gas-phase reaction WO2Br2 + NH3 → WO2Br(NH2) + HBr
functional: r²SCAN-D4//PBE0-D3(BJ)
remark: not checked against measurements
ΔH(298 K) of reaction: 36.7 kJ mol⁻¹

gas-phase oxidative addition Rh(EtCp) + SiH4 → RhH(EtCp)(SiH3)
functional: PW6B95-D3(BJ)//ωB97X-D3(BJ)
remark: the same calculation in ωB97M-V missed its lab check on transition metals' reaction enthalpies
molar reaction enthalpy ΔrH at T = 298 K: -191.1 kJ mol⁻¹

gas-phase reaction SiCl(CH3)3 + Si(OH)(OSiH3)3 → Si(OH)(CH3)3 + SiCl(OSiH3)3, second reactant: a molecular model of a lone silanol; surface modeled: silica
functional: ωB97M-V//ωB97X-D3(BJ)
remark: not checked against measurements
molar reaction enthalpy ΔrH at T = 298 K: 23.2 kJ mol⁻¹
reaction free energy ΔG at 100 °C and 1 bar: 18.4 kJ mol⁻¹
reaction free energy ΔG at 200 °C and 1 bar: 17.3 kJ mol⁻¹
reaction free energy ΔG at 300 °C and 1 bar: 16.3 kJ mol⁻¹
reaction free energy ΔG at 400 °C and 1 bar: 15.4 kJ mol⁻¹

gas-phase reaction RuBr3 + SiH4 → RuHBr2 + SiH3Br
functional: ωB97M(2)//PBE0-D3(BJ)
remark: not checked against measurements
ΔH(298 K) of reaction: -30.6 kJ mol⁻¹